Calculated properties

Calculations on tetrakis(ethylmethylamido)hafnium adsorbed on dehydrated surface of amorphous SiO$_{2}$ bearing strained, exposed Si centers and 1.4 free OH groups per square nanometer (A = 1.45 nm² per cell) with r2SCAN+rVV10 (remark: not checked against measurements; one patch of a glass that a learned potential made; the slab has a lower form) yield a molecular adsorption energy (negative if bound) of -3.73 eV.
Calculations on MoOCl4 adsorbed on bare NiSi(010), in the setting Pnma, whose b is the shortest axis (1.13 nm² cell) with RPBE//r2SCAN+rVV10 (remark: not checked against measurements; the slab has a lower form) yield a molecular adsorption energy (negative if bound) of -2.18 eV.
With r2SCAN+rVV10, we obtain for HfCl4 adsorbed on a full inhibitor layer of hexanethiol (bound by HexSH + OH* → C6H13S* + H2O; 4.2 per nm²), less one molecule per cell, on amorphous HfO$_{2}$ film surface with an areal OH density of 6.7/nm² (A = 1.19 nm² per cell) (remark: not checked against measurements; includes a rearrangement of the surface; one patch of a glass that a learned potential made) a molecular adsorption energy (negative if bound) of -1.92 eV.
With optB88-vdW//r2SCAN+rVV10, we obtain for bis(tert-butylimido)bis(dimethylamido)molybdenum adsorbed on a full inhibitor layer of butylphosphonic acid (bound by BuPO3H2 → PC4H10O3* + ½ H2; 5.4 per nm²), less one molecule per cell, on pristine W(110) (A = 1.48 nm² per cell) (remark: not checked against measurements; the reference layer relaxed to a lower form) a molecular adsorption energy (negative if bound) of -0.93 eV.
Calculations on bis(ethylcyclopentadienyl)ruthenium adsorbed on a full inhibitor layer of pyrrole (bound by pyrrole → C4H4N* + ½ H2; 3.9 per nm²) on clean TiN(100) surface (A = 1.78 nm² per cell) with optB88-vdW//r2SCAN+rVV10 (remark: not checked against measurements; the inhibitors move aside, over an unknown barrier) yield a molecular adsorption energy (negative if bound) of -0.77 eV.
With optB88-vdW//r2SCAN+rVV10, we obtain for tetrakis(ethylmethylamido)hafnium adsorbed on a full inhibitor layer of 3-hexyne (bound by hexyne → C6H9* + ½ H2; 3.2 per nm²), less one molecule per cell, on bare Ru(0001) (1.57 nm² cell) (remark: not checked against measurements) a molecular adsorption energy (negative if bound) of -0.93 eV.
With optB88-vdW//r2SCAN+rVV10, we obtain for dimethylbis(methylcyclopentadienyl)hafnium adsorbed on a full inhibitor layer of acetic acid (bound by AcOH + NH2* → C2H3O2* + NH3; 4.3 per nm²) on a-Si$_{3}$N$_{4}$ with 4.3 NH$_{2}$/nm² and 4.3 NH/nm² (A = 1.16 nm² per cell) (remark: not checked against measurements; one patch of a glass that a learned potential made; the slab has a lower form) a molecular adsorption energy (negative if bound) of -1.21 eV.
Calculations on bis(cyclopentadienyl)ruthenium adsorbed on a full inhibitor layer of pyridine (bound by pyridine → C5H4N* + ½ H2; 4.7 per nm²), less one molecule per cell, on pristine Cu(111) (A = 1.48 nm² per cell) with rev-vdW-DF2//r2SCAN+rVV10 (remark: not checked against measurements) yield a molecular adsorption energy (negative if bound) of -0.53 eV.
With r2SCAN+rVV10, we obtain for MoCl5 adsorbed on a full inhibitor layer of butanethiol (bound by BuSH + OH* → C4H9S* + H2O; 4.1 per nm²) on amorphous MoO3 with 4.1 OH per nm² (a model of molybdenum's native oxide) (1.46 nm² cell) (remark: not checked against measurements; one patch of a glass that a learned potential made) a molecular adsorption energy (negative if bound) of -0.74 eV.
With r2SCAN+rVV10, we obtain for GaCl3 adsorbed on amorphous Al$_{2}$O$_{3}$ film surface with an areal OH density of 7.2/nm² (A = 1.11 nm² per cell) (remark: not checked against measurements; includes a surface proton's move; one patch of a glass that a learned potential made; the slab has a lower form) a molecular adsorption energy (negative if bound) of -2.25 eV.
With r2SCAN+rVV10, we obtain for tricarbonyl(trimethylenemethane)ruthenium adsorbed on a full inhibitor layer of (dimethylamino)trimethylsilane (bound by SiMe3(NMe2) + H* → SiC3H9* + C2H7N; 3.0 per nm²), less one molecule per cell, on hydroxylated monoclinic ZrO2(-111), with 4.5 bridging OH per nm² (1.33 nm² cell) (remark: not checked against measurements) a molecular adsorption energy (negative if bound) of -0.81 eV.